Computed values

- AgVCl₅ (C2/c): r²SCAN+U+rVV10 electron effective mass m* 5.30 m_e
- Li₃Mg₂NpS₆ (C2/m): DFT-r2SCAN d_NN(Np–S) 2.60 Å, d_NN(Mg–S) 2.61 Å, d_NN(Li–S) 2.65 Å
- V5S4 (I4/m): DFT-HSE06 calculated smallest direct band-gap energy E_g,dir 1.06 eV
- ordered Mg₄.₅Zn₀.₅Ga (P4/mmm): DFT-r2SCAN ⟨q_Bader⟩(Mg) 1.15 e, ⟨q_Bader⟩(Zn) -2.53 e, ⟨q_Bader⟩(Ga) -3.55 e
- Sr2RuAgN (P4/mmm): DFT-r2SCAN formation energy from the elements -0.42 eV/atom
- Ba₂RhIrSn₄ (Amm2): DFT-r2SCAN tin 5s occupation number per atom 1.5, centroid of the occupied Sn 5s PDOS (E_F = 0) -7.34 eV, tin 5p occupation number per atom 2.9, centroid of the occupied Sn 5p PDOS (E_F = 0) -2.77 eV
- Na₂CoCl₂F₂ (C2/m): DFT-HSE06 calculated smallest direct band-gap energy E_g,dir 4.70 eV
- Ca2Cu2Zn (C2/c): DFT-r2SCAN main component V_zz of the EFG tensor at Ca 1.70 ×10²¹ V/m², asymmetry parameter η of the Ca EFG tensor 0.84, Ca NQCC (absolute value) 1.68 MHz, highest NQR transition frequency for Ca 0.332 MHz, main component V_zz of the EFG tensor at Cu 4.96 ×10²¹ V/m², asymmetry parameter η of the Cu EFG tensor 0.46
- MgCuAu₁₄ (P4/mmm): DFT-r2SCAN average volume per atom 17.1 Å³/atom
- FeNiIrGa (F-43m): DFT-r2SCAN average volume per atom 12.8 Å³/atom
- MgPt₂Ag (P4/mmm): DFT-r2SCAN density of states at the Fermi level with spin-orbit coupling 0.46 per eV per atom
- Pd2PoO4 (I41/a): r²SCAN shifted to the HSE06 gap + SOC calculated absorption edge offset above E_g 0.00 eV, photon energy at which the direct absorption coefficient reaches 10 μm⁻¹ 1.84 eV, absorption coefficient at 589 nm from direct transitions 14 per μm, photovoltaic efficiency limit of a 0.5 μm film from direct optical transitions 31.6 %
- TiPdPt₂ (P4/mmm): DFT-r2SCAN titanium 3d occupation number per atom 2.7, centroid of the occupied Ti 3d PDOS (E_F = 0) -3.41 eV, palladium 4d occupation number per atom 9.2, centroid of the occupied Pd 4d PDOS (E_F = 0) -3.87 eV, platinum 5d occupation number per atom 9.0, centroid of the occupied Pt 5d PDOS (E_F = 0) -4.12 eV
- Pt₂As (C2/m): DFT-r2SCAN formation energy from the elements -0.23 eV/atom
- Ti₂RhPdAl₂ (P6̄m2): DFT-r2SCAN formation energy from the elements -0.77 eV/atom
- cubic double perovskite Ba₂CaOsO₆: DFT-r2SCAN volume-specific absorption cross-section σ_abs/V of a small sphere in H₂O (400–700 nm) 3.8 μm²/μm³, volume-specific absorption cross-section σ_abs/V of a small sphere in H₂O (700–1350 nm) 0.37 μm²/μm³